Computed values

Compound & Space group & Case & Theory & Remark & Result \\
\hline
CHf$_{8}$N$_{4}$ & R-3m, No. 166 & - & HSE06 & - & electronic density of states near the Fermi level (within about 0.4 eV) 0.359 states/eV per atom \\
CuGa$_{2}$Hf$_{6}$ & P-62m, No. 189 & neutral Ga vacancy defect, 27-atom supercell, referenced to the pure elements & rev-vdW-DF2 & doubtful: it includes the strain energy of another functional's geometry & defect formation enthalpy ΔH$_{f}$ 3.2 eV \\
Sn2Ge2Si9C & Cm & - & PBEsol & - & average volume per atom 20 Å^3/atom \\
Co$_{8}$In & I4/mmm, No. 139 & - & MACE-MPA-0 (machine-learned potential) & without LO-TO splitting & highest Γ-point phonon frequency 235 cm⁻¹ \\
As$_{2}$BaCaZn & Cmc2$_{1}$, No. 36 & - & r²SCAN & - & ΔH$_{f}$ -1.2 eV per atom \\
Hf$_{2}$ScZr$_{4}$ & R-3m, No. 166 & - & r²SCAN-L & - & electronic density of states near the Fermi level (within about 0.2 eV) 1.013 states/eV per atom \\
(110)-oriented PV$_{3}$ surface & I-4, No. 82 & 13.1 Å slab & optB88-vdW & - & workfunction 4.2 eV \\
(100)-oriented AlCoNiRu surface & I-4m2, No. 119 & 5.4 Å slab & PBEsol & - & surface energy γ 2.6 J/m2 \\
IrPt & P4/nmm, No. 129 & - & r²SCAN+SOC & - & theoretical electronic band gap 0.0 eV \\
(10-10)-oriented AcHO surface & R-3m, No. 166 & 4.8 Å slab & PBEsol & - & extent of the slab's atomic coordinates along the surface normal 3.708 Å; smallest interatomic separation 2.124 Å \\
CoFe$_{7}$ & P4/mmm, No. 123 & - & PBEsol & - & electronic density of states near the Fermi level (within about 0.4 eV) 0.861 states/eV per atom; spin polarization around the Fermi energy 22.14 %; largest on-site spin moment 2.360 μ_B; magnetocrystalline anisotropy energy (MAE, easy axis positive) -0.002 meV atom⁻¹; MCA energy density (+ easy axis, − easy plane) -0.030 MJ/m³; local orbital moment on the most magnetic species 0.047 μ_B \\
V3AlC2 & P63/mmc & neutral V-on-Al antisite, 48-atom cell & r²SCAN & - & mean outward relaxation of the nearest neighbours around the defect 0.001 Å; maximum change in position of a host atom 0.029 Å \\
CaCuTe$_{3}$Y & P2$_{1}$/m, No. 11 & - & PBEsol & without LO-TO splitting & highest Γ-point phonon frequency 189 cm⁻¹ \\
Ag$_{2}$Au$_{2}$GaSn$_{7}$ & P1, No. 1 & two widely spaced dopants & MS-B86bl & - & electronic density of states near the Fermi level (within about 0.4 eV) 0.412 states/eV per atom \\
Au$_{4}$In$_{5}$Pd$_{2}$Sn$_{3}$ & P1, No. 1 & - & PET-OMAD-S (machine-learned potential) & - & G$_{Hill}$ 14.19 GPa; isotropic Young's modulus in the Voigt–Reuss–Hill (VRH) scheme 39.72 GPa; highest Γ-point phonon frequency of the simulation cell 179.5 cm⁻¹; VRH Poisson's ratio 0.400; polycrystalline longitudinal elastic wave velocity v$_{l}$ 2.843 km/s; transverse elastic wave velocity in the polycrystal 1.162 km/s \\
BrCl$_{5}$PtTl$_{2}$ & I4mm, No. 107 & neutral Pt vacancy defect, 36-atom supercell, referenced to the pure elements & GAM & doubtful: it includes the strain energy of another functional's geometry & defect formation enthalpy ΔH$_{f}$ 3.2 eV \\